Calculated properties

SbP₅ (Cm) was studied in r2SCAN+rVV10, where its electron mass (at 3° from c) equals 0.18 m_e, its electron mass (along b) equals 0.80 m_e and its electron mass (at 3° from the normal to the bc plane) equals 1.2 m_e.